First-principles data

| crystal | space group | system | theory | remark | core-level Ga 2p binding-energy shift (relative to the perfect crystal) [eV] |
|---|---|---|---|---|---|
| InGaZnO4 | P2/m | Zn_Ga, Ga and Zn ordered in rows, charge -1, atom: Ga with 5 O at 1.86 to 2.02 Å, 3.1 Å from the defect | HSE06 ΔSCF on r²SCAN geometries | such values missed their lab check, which had only other elements | -0.61 |